First-principles data

With GAM, we obtain for ordered Hf$_{0.5}$Ti$_{0.5}$Se$_2$(110) (space group Imma) (7.7 Å thick film) (remark: doubtful: it includes the strain energy of another functional's geometry) a specific surface energy of 0.2 J m⁻².

Calculations on Nb$_6$MoCr(100) (space group I4/mmm) (4.5 Å thick film) with optPBE-vdW (remark: doubtful: it includes the strain energy of another functional's geometry) yield a specific surface energy of 2.4 J m⁻².

With GGA-PBEsol, we obtain for Pd$_6$Au$_3$In$_2$Sb(001) (space group Immm) (19.3 Å thick film) a specific surface energy of 1.3 J m⁻².

Calculations on MnRu$_2$As(110) (space group Fm$\bar{3}$m) (8.4 Å thick film) with HSE (remark: doubtful: it includes the strain energy of another functional's geometry) yield a specific surface energy of 1.6 J m⁻².

Calculations on K$_2$PbSnAs$_2$(11$\bar{2}$0) (space group P3m1) (10.5 Å thick film) with r2SCAN+rVV10+SOC (remark: doubtful: it includes the strain energy of another functional's geometry) yield a specific surface energy of 0.6 J m⁻².

Calculations on Li$_2$Ba$_2$ZrS$_5$(010) (space group C2/m) (6.0 Å thick film) with PET-OMat-S (machine-learned potential) yield a specific surface energy of 0.7 J m⁻².

Calculations on HfPdSi$_2$(010) (space group Pmc2$_1$) (20.9 Å thick film) with GGA-PBEsol yield a specific surface energy of 2.6 J m⁻².

Calculations on tetragonal AgTaO$_3$(100) (8.3 Å thick film) with HSE yield a specific surface energy of 1.0 J m⁻².

Calculations on SrNbO$_3$(11$\bar{2}$0) (space group R$\bar{3}$c) (11.4 Å thick film) with r²SCAN yield a specific surface energy of 1.4 J m⁻².

Calculations on Ta$_3$Cu$_2$Al$_3$(11$\bar{2}$0) (space group P3m1) (6.5 Å thick film) with r²SCAN yield a specific surface energy of 1.8 J m⁻².

Calculations on the (100) surface of V3W2Mo3 (space group Immm) (4.6 Å film) with r²SCAN yield a specific surface energy of 3.6 J m⁻².

With rev-vdW-DF2, we obtain for the (110) surface of Cs2TaBr6 (space group Fm-3m) (11.3 Å film) (remark: doubtful: it includes the strain energy of another functional's geometry) a specific surface energy of 0.2 J m⁻².